Computed values

PBE run on LaYTa2O8 in P2, Cl replacing O (site 2 of 4), 1 in every 16 substituted finished: a-axis length = 5.294 Å, lattice parameter b = 5.864 Å, c-axis length = 5.455 Å, average distance from the dopant site to its nearest neighbor = 2.419 Å, ΔV_atom/V_atom = 5.090 %
PBE run on Sc2VN3 in P-3m1, (10-10) surface, 5.3 Å film finished: mean nearest-neighbour distance = 1.997 Å, vertical distance between the film's topmost and bottommost nuclei = 4.142 Å, shortest interatomic distance = 1.851 Å
r2SCAN run on WMoO6 in Pmn21, sheet, 2 layers finished: calculated minimum direct energy gap = 2.503 eV
PBEsol run on Ti2CSn MAX phase, with +1.6% equibiaxial strain parallel to (0001) in the ordered crystal's frame finished: average DOS within approximately ±0.4 eV of the Fermi level = 0.479 states/eV per atom
PBEsol run on BaCu2As2, (101)-oriented slab, ≈8-Å-thick layer, indices in the ordered crystal's lattice basis finished: a-axis length = 4.208 Å, lattice parameter b = 11.97 Å, mean nearest-neighbour distance = 2.541 Å, vertical distance between the top and bottom atoms = 6.674 Å
PBE run on NiGa2S4, Sn substituting for Ga in a sheet, 1 in 8 (remark: not the ground state) finished: net spin magnetic moment per cell = 6.99 Bohr magnetons, maximum site-projected spin moment = 1.276 Bohr magnetons
PET-OMat-S (machine-learned potential) run on TaNbC2 (11-20) in P-6m2, 7.4 Å thin film finished: specific surface energy = 1.91 J m⁻²
r2SCAN run on Hf2Ti3CN4 in R-3m finished: average DOS within approximately ±0.4 eV of the Fermi level = 0.353 states/eV per atom
HSEsol run on Hf2TeSeS2, two-dimensional (2D) nanosheet finished: calculated energy gap = 1.08 eV
PBE run on CaS (calcium sulfide) in I4/mmm, neutral H interstitial, Ca-rich chemical potentials, 32 atoms per supercell, biaxial ε∥ = -1.5% in (001) finished: ΔEf = 2.08 eV
PBE+D3(BJ) run on Bi2Te3 (bismuth telluride) in R-3m (remark: doubtful: the gap is so narrow that the bands may be inverted) finished: effective mass of electrons = 0.08 m0; vs experiment: electron mass 0.58 m_e (tetradymite, density-of-states)
PBE+D3(BJ) run on Sn2GeSe6 in P-31m, sheet, 2 layers finished: cleavage energy = 0.37 J m⁻²